BaMnP₂S₈ (space group P-3), at 300 kelvin by r2SCAN meta-GGA => frequency below which heat is carried in 100 nm grains (50%) 58 cm-1, frequency below which heat is carried in 100 nm grains (90%) 217 cm-1